With r2SCAN and r2SCAN+rVV10, we obtain for C6H6CaCl2N2O in Pc, #7 (remark: signs depend on the cell's orientation) an ionic Pockels tensor component r33^ion of -0.68 pm/V, an ionic Pockels tensor component r62^ion of -0.40 pm/V, an ionic Pockels tensor component r31^ion of 0.08 pm/V, an ionic Pockels tensor component r53^ion of 0.12 pm/V, an ionic Pockels tensor component r42^ion of 0.00 pm/V and an ionic Pockels tensor component r51^ion of -0.18 pm/V.
With r2SCAN and r2SCAN+rVV10, we obtain for BaAg2SiSe4 in I-42m, #121 (remark: signs depend on the cell's orientation) an ionic Pockels tensor component r41^ion of 1.13 pm/V and an ionic Pockels tensor component r63^ion of 0.94 pm/V.
Calculations on Zn3InGaO6 in R3m with r²SCAN (remark: signs depend on the cell's orientation) yield an ionic Pockels tensor component r33^ion of 0.45 pm/V, an ionic Pockels tensor component r13^ion of 0.29 pm/V, an ionic Pockels tensor component r51^ion of 0.02 pm/V and an ionic Pockels tensor component r22^ion of -0.19 pm/V.
Calculations on CuZn3InS5 in P1 with r²SCAN (remark: signs depend on the cell's orientation) yield an ionic Pockels tensor component r11^ion of -0.78 pm/V, an ionic Pockels tensor component r21^ion of 0.61 pm/V, an ionic Pockels tensor component r31^ion of 0.56 pm/V, an ionic Pockels tensor component r42^ion of 0.00 pm/V, an ionic Pockels tensor component r53^ion of 0.54 pm/V and an ionic Pockels tensor component r23^ion of -0.05 pm/V.
Calculations on ZnBe3Te4 in P-43m with r²SCAN (remark: signs depend on the cell's orientation) yield an ionic Pockels tensor component r41^ion of 0.50 pm/V.
Calculations on MgAl2Te4 in I-42m, #121 with r2SCAN and r2SCAN+rVV10 (remark: signs depend on the cell's orientation) yield an ionic Pockels tensor component r63^ion of 0.05 pm/V and an ionic Pockels tensor component r41^ion of -0.28 pm/V.
Calculations on Lu2MoO6 in I-42m, #121 with r²SCAN (remark: signs depend on the cell's orientation) yield an ionic Pockels tensor component r63^ion of 1.07 pm/V and an ionic Pockels tensor component r41^ion of 0.34 pm/V.
With r2SCAN and r2SCAN+rVV10, we obtain for Y2AgAuS4 in P-6m2, #187 (remark: signs depend on the cell's orientation) an ionic Pockels tensor component r22^ion of 0.06 pm/V.
With r²SCAN, we obtain for BaAl(BO3)F2 in P-62c (remark: signs depend on the cell's orientation) an ionic Pockels tensor component r11^ion of -0.63 pm/V.
Calculations on ordered Hf0.5Zr0.5SiO4 in I-4m2, #119 with r²SCAN (remark: signs depend on the cell's orientation) yield an ionic Pockels tensor component r51^ion of 0.15 pm/V and an ionic Pockels tensor component r13^ion of -0.06 pm/V.
Calculations on SrHfSi3O9 in P-6c2, #188 with r²SCAN (remark: signs depend on the cell's orientation) yield an ionic Pockels tensor component r22^ion of -0.74 pm/V.
Calculations on Ag3TaSe4 in P-43m, #215 with r2SCAN and r2SCAN+rVV10 (remark: signs depend on the cell's orientation) yield an ionic Pockels tensor component r41^ion of -0.19 pm/V.